Computed values

r2SCAN+rVV10 run on clean (110) facet of Mo, reaction Si(NCO)4 → Si(NCO)3* + NCO*, surface cell area 1.12 nm² finished: Bader atomic charge of the Mo atom taking part in the reaction, at the transition state = 0.22 e, Bader atomic charge of the Si atom taking part in the reaction, at the transition state = 2.37 e, Bader atomic charge of the N atom taking part in the reaction, at the transition state = -1.20 e
r2SCAN+rVV10 run on OH-terminated α-cristobalite SiO₂(101), 4.9 single SiOH/nm², reaction O-Mo(NtBu)2(NMe2)* → O-MoH(NtBu)2* + MeN=CH2 (β-hydride elimination; following O-H* + Mo(NtBu)2(NMe2)2 → O-Mo(NtBu)2(NMe2)* + HNMe2; the grafted Mo is bonded to one O of the surface), 1.63 nm² supercell finished: Bader atomic charge Q(Mo) of the reacting atom in the transition-state structure = 2.24 e, Bader atomic charge Q(C) of the reacting atom in the transition-state structure = 0.71 e, Bader atomic charge Q(N) of the reacting atom in the transition-state structure = -1.29 e, Bader atomic charge Q(H) of the reacting atom in the transition-state structure = -0.36 e